Relaxed structures from a DFT study of Ag on Si's site at the 90° Shockley partial in Si (Fd-3m)

They can include metastable forms and reference structures, such as a clean host or a free molecule. Learned potentials proposed many of the starting structures, and made any amorphous part.

The defect in the dipole's cell (AgSi575, net moment 1 μB), relaxed in r2SCAN:
576
Lattice="18.8602 -18.9094 0.0129 21.0645 18.9094 -0.0214 0 0 15.3992" pbc="T T T"
Si 19.635 -16.15 0.017
Si 21.824 -15.347 0.018
Si 15.054 -13.02 0.011
Si 21.737 -12.988 0.012
Si 17.278 -12.215 0.014
Si 23.922 -12.156 0.011
Si 10.547 -9.874 0.013
Si 17.257 -9.847 0.01
Si 23.904 -9.813 0.007
Si 19.485 -9.057 0.009
Si 19.524 -6.695 0.009
Si 26.144 -6.684 0
Si 8.261 -5.885 0.008
Si 15.071 -5.902 0.003
Si 21.754 -5.901 0.005
Si 28.358 -5.91 0.025
Si 34.84 -3.68 0.019
Si 28.432 -3.558 0.037
Si 15.172 -3.534 0.002
Si 21.867 -3.542 0.004
Si 3.682 -2.755 0.02
Si 17.446 -2.76 0.002
Si 17.742 -0.41 0.01
Si 1.082 0.396 0.032
Si 20.257 2.743 0.003
Si 33.969 2.655 0.002
Si 7.337 2.792 0
Si 13.741 2.893 0.015
Si 29.292 3.438 0.04
Si 22.504 3.542 0.001
Si 36.185 3.52 -0.001
Si 15.95 3.603 0.005
Si 29.346 5.84 0.019
Si 16.013 5.938 0.008
Si 22.613 5.901 0.001
Si 31.598 6.628 -0.001
Si 18.225 6.703 0.002
Si 24.856 6.68 0.002
Si 18.25 9.048 0.006
Si 24.89 9.047 0.001
Si 11.642 9.066 -0.011
Si 13.848 9.827 0.024
Si 20.456 9.845 -0.002
Si 27.125 9.831 0.01
Si 20.426 12.2 -0.001
Si 27.103 12.207 -0.001
Si 16.035 12.905 0.003
Si 22.633 12.995 -0.005
Si 22.54 15.353 -0.005
Si 18.119 16.126 -0.003
Si 3.348 -0.397 0.082
Si 7.629 0.429 0.071
Si 13.827 12.162 0.058
Si 30.641 -2.792 0.187
Si 13.347 0.611 0.261
Si 31.281 -0.574 0.816
Si 11.134 0.616 1.254
Si 11.723 -3.427 1.804
Si 33.434 -0.645 1.77
Si 10.574 2.868 1.758
Si 16.309 -16.155 1.936
Si 18.512 -15.35 1.941
Si 18.416 -12.993 1.935
Si 25.022 -12.957 1.921
Si 13.889 -12.266 1.935
Si 20.624 -12.2 1.934
Si 13.891 -9.871 1.927
Si 20.597 -9.843 1.931
Si 27.189 -9.815 1.906
Si 16.131 -9.068 1.937
Si 29.406 -9.091 1.926
Si 9.43 -9.046 1.94
Si 22.806 -9.041 1.932
Si 29.409 -6.77 1.934
Si 16.169 -6.691 1.938
Si 22.841 -6.691 1.93
Si 9.437 -6.639 1.928
Si 18.418 -5.91 1.934
Si 25.056 -5.905 1.924
Si 11.689 -5.827 1.867
Si 25.154 -3.553 1.924
Si 4.836 -3.532 1.948
Si 18.525 -3.546 1.936
Si 20.779 -2.754 1.925
Si 14.06 -2.704 1.906
Si 21.054 -0.402 1.907
Si 27.643 -0.425 1.879
Si 23.328 0.389 1.855
Si 37.706 0.396 1.917
Si 23.611 2.74 1.916
Si 4.072 2.762 1.933
Si 16.963 2.752 1.934
Si 32.716 3.36 1.926
Si 19.189 3.541 1.929
Si 25.898 3.493 1.916
Si 6.223 3.61 1.904
Si 12.708 3.729 1.919
Si 32.715 5.782 1.918
Si 19.295 5.895 1.927
Si 25.979 5.87 1.918
Si 12.731 6.037 1.929
Si 14.946 6.737 1.933
Si 21.517 6.695 1.924
Si 8.34 6.771 1.861
Si 28.262 9.036 1.934
Si 14.953 9.065 1.945
Si 21.555 9.055 1.926
Si 17.157 9.83 1.935
Si 23.778 9.848 1.923
Si 17.129 12.168 1.941
Si 23.757 12.212 1.923
Si 19.314 12.982 1.927
Si 25.979 13.011 1.924
Si 19.221 15.333 1.924
Si 21.403 16.142 1.919
Si 21.08 18.5 1.926
Si 31.603 -6.01 2.026
Si 33.787 -2.94 1.964
Si 27.371 -2.78 1.955
Si 7.06 -2.705 1.955
Si 14.529 -0.375 2.006
Si 4.478 0.416 2.002
Si 16.747 0.398 1.956
Si 30.369 2.636 2.015
Si 28.238 6.637 1.959
Si 31.596 -3.684 2.104
Si 6.791 -0.339 2.107
Si 29.832 0.332 2.369
Si 11.234 -0.342 3.462
Si 34.318 0.336 3.736
Si 9.464 3.684 3.694
Si 26.09 -9.067 3.838
Si 12.776 -9.036 3.844
Si 26.098 -6.739 3.849
Si 12.795 -6.635 3.822
Si 21.857 -3.55 3.848
Si 24.083 -2.757 3.844
Si 10.662 -2.65 3.752
Si 24.303 -0.403 3.817
Si 36.607 -0.421 3.814
Si 1.1 0.404 3.85
Si 26.524 0.368 3.765
Si 33.987 2.698 3.828
Si 13.681 2.782 3.826
Si 22.513 3.54 3.839
Si 36.208 3.529 3.836
Si 22.623 5.904 3.843
Si 9.447 6.009 3.763
Si 31.605 6.629 3.849
Si 24.867 6.689 3.838
Si 24.907 9.064 3.842
Si 27.145 9.868 3.85
Si 27.146 12.259 3.844
Si 22.623 12.986 3.846
Si 22.525 15.342 3.844
Si 19.639 -16.147 3.867
Si 21.826 -15.343 3.869
Si 15.063 -13.015 3.856
Si 21.73 -12.992 3.861
Si 17.286 -12.216 3.86
Si 23.923 -12.194 3.856
Si 10.548 -9.875 3.859
Si 17.263 -9.851 3.857
Si 23.89 -9.85 3.854
Si 19.488 -9.062 3.856
Si 19.525 -6.702 3.854
Si 28.313 -6.035 3.854
Si 15.057 -5.873 3.861
Si 21.75 -5.905 3.853
Si 8.324 -5.804 3.862
Si 28.34 -3.727 3.864
Si 34.845 -3.642 3.908
Si 15.132 -3.496 3.867
Si 8.313 -3.388 3.853
Si 3.658 -2.763 3.864
Si 17.427 -2.746 3.863
Si 3.333 -0.404 3.871
Si 17.724 -0.396 3.916
Si 13.431 0.424 3.9
Si 19.994 0.392 3.863
Si 20.266 2.743 3.85
Si 26.981 2.7 3.869
Si 7.291 2.894 3.856
Si 15.898 3.551 3.854
Si 29.35 5.826 3.907
Si 15.989 5.903 3.857
Si 18.207 6.678 3.852
Si 11.64 6.773 3.851
Si 18.24 9.026 3.854
Si 11.639 9.093 3.858
Si 13.858 9.812 3.88
Si 20.445 9.834 3.851
Si 13.848 12.134 3.914
Si 20.418 12.19 3.851
Si 16.034 12.931 3.878
Si 18.125 16.138 3.852
Si 30.473 -2.863 4.032
Si 29.316 3.428 3.96
Si 7.701 0.604 4.123
Si 29.894 -0.618 4.563
Si 9.905 0.607 5.122
Si 27.681 -0.612 5.531
Si 10.441 2.852 5.627
Si 11.714 -3.436 5.737
Si 33.431 -0.439 5.735
Si 37.719 0.396 5.729
Si 8.353 6.749 5.713
Si 16.297 -16.157 5.79
Si 18.504 -15.358 5.794
Si 18.41 -12.999 5.789
Si 25.019 -12.944 5.795
Si 13.938 -12.21 5.781
Si 20.619 -12.209 5.788
Si 20.587 -9.853 5.785
Si 13.915 -9.834 5.768
Si 27.194 -9.827 5.759
Si 16.151 -9.051 5.78
Si 22.795 -9.06 5.779
Si 29.4 -9.064 5.794
Si 9.429 -9.048 5.785
Si 16.184 -6.683 5.776
Si 22.82 -6.714 5.78
Si 29.401 -6.742 5.802
Si 9.436 -6.647 5.783
Si 31.607 -6.005 5.845
Si 18.429 -5.908 5.779
Si 25.03 -5.943 5.774
Si 11.684 -5.834 5.761
Si 25.092 -3.609 5.776
Si 4.82 -3.546 5.78
Si 18.537 -3.549 5.777
Si 27.3 -2.897 5.767
Si 20.788 -2.754 5.775
Si 33.714 -2.805 5.792
Si 7.03 -2.707 5.771
Si 14.023 -2.698 5.816
Si 21.061 -0.404 5.782
Si 4.314 0.408 5.825
Si 16.592 0.403 5.843
Si 23.294 0.405 5.758
Si 16.949 2.746 5.782
Si 4.073 2.773 5.783
Si 23.591 2.754 5.772
Si 19.184 3.532 5.773
Si 25.862 3.533 5.766
Si 32.856 3.505 5.782
Si 6.23 3.63 5.8
Si 12.655 3.583 5.753
Si 12.7 5.929 5.762
Si 19.293 5.889 5.775
Si 25.965 5.899 5.77
Si 32.782 5.878 5.77
Si 14.914 6.691 5.784
Si 21.518 6.687 5.769
Si 28.219 6.677 5.793
Si 14.938 9.029 5.8
Si 21.554 9.047 5.772
Si 28.254 9.06 5.779
Si 17.149 9.801 5.781
Si 23.778 9.837 5.768
Si 17.133 12.139 5.784
Si 23.752 12.202 5.768
Si 19.313 12.981 5.776
Si 25.971 13.001 5.767
Si 19.23 15.338 5.775
Si 21.414 16.145 5.773
Si 21.116 18.509 5.757
Si 31.585 -3.683 5.899
Si 6.524 -0.373 5.884
Si 14.268 -0.336 5.945
Si 30.63 2.684 5.869
Si 31.246 0.376 6.165
Si 9.814 -0.373 7.308
Si 26.736 0.344 7.518
Si 10.412 -2.681 7.595
Si 24.432 -0.405 7.628
Si 34.515 0.364 7.63
Si 9.461 3.677 7.587
Si 9.439 6.001 7.641
Si 19.634 -16.15 7.723
Si 21.823 -15.348 7.721
Si 15.067 -13.001 7.714
Si 21.734 -12.991 7.714
Si 17.289 -12.205 7.716
Si 23.92 -12.16 7.712
Si 10.549 -9.866 7.712
Si 17.262 -9.84 7.712
Si 23.899 -9.818 7.707
Si 12.785 -9.055 7.695
Si 19.488 -9.054 7.711
Si 26.107 -9.036 7.685
Si 12.817 -6.669 7.673
Si 19.523 -6.693 7.71
Si 26.132 -6.696 7.699
Si 8.262 -5.883 7.707
Si 15.074 -5.899 7.704
Si 21.751 -5.902 7.707
Si 28.345 -5.929 7.722
Si 28.391 -3.584 7.726
Si 34.821 -3.644 7.687
Si 8.189 -3.509 7.697
Si 15.173 -3.532 7.703
Si 21.858 -3.543 7.707
Si 3.684 -2.755 7.723
Si 17.449 -2.759 7.703
Si 24.092 -2.751 7.698
Si 17.744 -0.409 7.712
Si 36.726 -0.416 7.675
Si 1.083 0.397 7.744
Si 19.985 0.393 7.694
Si 20.253 2.743 7.701
Si 27.008 2.703 7.651
Si 34.008 2.701 7.714
Si 7.336 2.792 7.701
Si 13.74 2.893 7.715
Si 22.498 3.543 7.696
Si 29.316 3.453 7.709
Si 36.218 3.543 7.707
Si 15.95 3.601 7.705
Si 29.351 5.847 7.7
Si 16.013 5.937 7.709
Si 22.611 5.902 7.698
Si 31.605 6.642 7.693
Si 11.643 6.742 7.683
Si 18.226 6.698 7.702
Si 24.852 6.684 7.695
Si 18.253 9.042 7.705
Si 11.643 9.066 7.692
Si 24.889 9.05 7.697
Si 13.851 9.822 7.725
Si 20.457 9.845 7.699
Si 27.121 9.843 7.701
Si 20.428 12.2 7.7
Si 27.102 12.215 7.695
Si 16.028 12.93 7.692
Si 22.634 12.995 7.697
Si 22.543 15.353 7.698
Si 18.113 16.13 7.694
Si 3.349 -0.396 7.789
Si 7.629 0.429 7.771
Si 13.833 12.154 7.757
Si 30.606 -2.857 7.857
Si 13.349 0.61 7.961
Si 31.15 -0.609 8.333
Si 11.135 0.616 8.953
Si 33.335 -0.62 9.385
Si 11.723 -3.426 9.504
Si 27.584 -0.416 9.544
Si 10.575 2.867 9.458
Si 16.309 -16.155 9.65
Si 18.513 -15.35 9.648
Si 18.416 -12.993 9.64
Si 25.023 -12.956 9.622
Si 13.89 -12.262 9.637
Si 20.624 -12.199 9.637
Si 13.891 -9.868 9.628
Si 20.597 -9.843 9.633
Si 27.188 -9.814 9.607
Si 16.132 -9.067 9.638
Si 29.405 -9.089 9.628
Si 9.43 -9.042 9.638
Si 22.806 -9.04 9.634
Si 29.406 -6.766 9.635
Si 16.17 -6.69 9.64
Si 22.84 -6.69 9.631
Si 9.438 -6.637 9.628
Si 18.418 -5.91 9.637
Si 25.056 -5.903 9.624
Si 11.69 -5.826 9.568
Si 25.152 -3.552 9.625
Si 18.526 -3.546 9.64
Si 33.761 -2.91 9.627
Si 20.779 -2.753 9.631
Si 27.368 -2.773 9.65
Si 14.061 -2.704 9.607
Si 21.055 -0.402 9.616
Si 23.328 0.391 9.568
Si 37.691 0.394 9.634
Si 23.606 2.743 9.607
Si 4.073 2.762 9.635
Si 16.964 2.752 9.635
Si 32.717 3.376 9.627
Si 19.19 3.54 9.63
Si 25.889 3.503 9.593
Si 6.224 3.611 9.605
Si 12.709 3.729 9.62
Si 32.714 5.794 9.616
Si 19.296 5.893 9.628
Si 25.976 5.879 9.608
Si 12.732 6.037 9.63
Si 14.947 6.737 9.635
Si 21.518 6.694 9.624
Si 28.23 6.661 9.627
Si 8.34 6.771 9.562
Si 14.953 9.065 9.647
Si 21.556 9.054 9.625
Si 28.258 9.051 9.621
Si 17.157 9.832 9.627
Si 23.779 9.847 9.622
Si 17.127 12.171 9.624
Si 23.758 12.211 9.623
Si 19.313 12.984 9.625
Si 25.981 13.011 9.625
Si 19.216 15.335 9.62
Si 21.4 16.142 9.62
Si 21.072 18.499 9.638
Si 31.601 -6.015 9.719
Si 4.837 -3.532 9.65
Si 7.061 -2.705 9.656
Si 14.531 -0.375 9.708
Si 4.482 0.416 9.705
Si 16.749 0.398 9.659
Si 30.355 2.68 9.689
Si 31.589 -3.691 9.787
Si 6.794 -0.338 9.808
Si 29.768 0.376 9.904
Si 11.234 -0.342 11.161
Si 34.193 0.291 11.435
Si 9.466 3.684 11.394
Si 12.774 -9.038 11.545
Si 26.1 -9.049 11.538
Si 26.117 -6.714 11.549
Si 12.794 -6.636 11.523
Si 24.094 -2.754 11.549
Si 10.662 -2.65 11.452
Si 24.326 -0.401 11.527
Si 36.543 -0.431 11.511
Si 26.555 0.377 11.477
Si 26.954 2.722 11.549
Si 33.946 2.667 11.538
Si 13.682 2.782 11.526
Si 22.517 3.539 11.539
Si 36.178 3.507 11.541
Si 22.624 5.903 11.543
Si 9.448 6.01 11.463
Si 31.597 6.627 11.547
Si 24.869 6.687 11.536
Si 18.24 9.029 11.55
Si 24.908 9.062 11.542
Si 27.147 9.864 11.549
Si 20.417 12.189 11.549
Si 27.147 12.255 11.545
Si 22.623 12.984 11.546
Si 22.522 15.34 11.543
Si 18.114 16.138 11.547
Si 19.642 -16.146 11.571
Si 21.829 -15.339 11.571
Si 15.048 -13.031 11.559
Si 21.734 -12.987 11.562
Si 17.274 -12.225 11.562
Si 23.928 -12.185 11.557
Si 10.546 -9.875 11.56
Si 17.258 -9.858 11.558
Si 23.899 -9.839 11.554
Si 19.485 -9.064 11.558
Si 19.526 -6.703 11.556
Si 28.334 -5.995 11.555
Si 15.056 -5.874 11.562
Si 21.753 -5.904 11.555
Si 8.324 -5.805 11.562
Si 28.385 -3.671 11.561
Si 34.838 -3.652 11.564
Si 15.131 -3.497 11.568
Si 21.864 -3.548 11.552
Si 8.314 -3.389 11.554
Si 3.657 -2.765 11.565
Si 17.426 -2.746 11.565
Si 3.335 -0.405 11.572
Si 17.726 -0.397 11.621
Si 1.102 0.405 11.551
Si 13.431 0.424 11.599
Si 19.998 0.392 11.572
Si 20.268 2.744 11.552
Si 7.292 2.894 11.556
Si 29.254 3.49 11.606
Si 15.899 3.551 11.555
Si 15.99 5.903 11.558
Si 29.329 5.871 11.575
Si 18.207 6.68 11.551
Si 11.64 6.774 11.551
Si 11.637 9.094 11.559
Si 13.855 9.818 11.58
Si 20.446 9.834 11.55
Si 13.84 12.142 11.616
Si 16.03 12.925 11.557
Si 30.531 -2.795 11.712
Si 7.704 0.604 11.823
Si 30.025 -0.479 12.077
Si 9.907 0.607 12.823
Si 27.805 -0.565 13.216
Si 10.443 2.852 13.327
Si 11.712 -3.437 13.437
Si 37.695 0.387 13.412
Si 8.354 6.753 13.413
Si 21.102 18.507 13.446
Si 16.286 -16.165 13.488
Si 18.495 -15.361 13.492
Si 18.408 -13.002 13.489
Si 25.021 -12.941 13.495
Si 13.91 -12.241 13.482
Si 20.618 -12.207 13.487
Si 13.901 -9.855 13.468
Si 20.591 -9.849 13.484
Si 27.195 -9.822 13.459
Si 9.428 -9.053 13.487
Si 16.14 -9.064 13.48
Si 22.802 -9.051 13.478
Si 29.399 -9.058 13.492
Si 16.178 -6.693 13.476
Si 22.835 -6.702 13.48
Si 29.401 -6.734 13.502
Si 9.435 -6.65 13.484
Si 31.599 -5.983 13.547
Si 18.425 -5.913 13.479
Si 25.049 -5.921 13.475
Si 11.682 -5.836 13.461
Si 18.537 -3.553 13.477
Si 25.135 -3.58 13.476
Si 4.82 -3.549 13.48
Si 33.756 -2.896 13.498
Si 20.789 -2.755 13.477
Si 27.354 -2.848 13.472
Si 7.03 -2.708 13.47
Si 14.02 -2.699 13.516
Si 33.405 -0.595 13.46
Si 21.073 -0.405 13.487
Si 4.318 0.409 13.523
Si 16.59 0.404 13.543
Si 23.315 0.401 13.468
Si 16.951 2.746 13.482
Si 30.454 2.724 13.497
Si 4.076 2.774 13.482
Si 23.592 2.752 13.474
Si 32.766 3.426 13.48
Si 19.186 3.534 13.473
Si 25.86 3.532 13.471
Si 6.233 3.632 13.499
Si 12.656 3.584 13.453
Si 32.744 5.832 13.472
Si 12.7 5.929 13.461
Si 19.294 5.892 13.475
Si 25.962 5.897 13.472
Si 14.913 6.694 13.483
Si 21.52 6.686 13.47
Si 28.218 6.668 13.5
Si 14.936 9.033 13.499
Si 21.555 9.046 13.472
Si 28.253 9.054 13.482
Si 17.148 9.804 13.476
Si 23.779 9.835 13.469
Si 17.129 12.143 13.475
Si 23.752 12.199 13.468
Si 19.311 12.979 13.473
Si 25.972 12.996 13.468
Si 19.222 15.335 13.471
Si 21.406 16.144 13.469
Si 31.58 -3.653 13.609
Si 6.527 -0.373 13.582
Si 14.266 -0.337 13.645
Ag 31.184 0.422 13.981
Si 9.813 -0.374 15.008
Si 26.809 0.34 15.229
Si 10.411 -2.683 15.294
Si 24.477 -0.406 15.333
Si 34.484 0.316 15.323
Si 9.461 3.677 15.285
Si 9.439 6.001 15.339
Si 12.782 -9.062 15.395
Si 26.112 -9.027 15.384
Si 12.815 -6.673 15.372
Si 8.188 -3.51 15.397
Si 24.105 -2.747 15.394
Si 36.72 -0.422 15.362
Si 19.982 0.394 15.39
Si 26.999 2.703 15.366
Si 11.643 6.743 15.38
